Simulation summary

Calculations on LuGaO3 in P2/m with HSE06 hybrid DFT yield a CBM effective mass of 0.44 mₑ.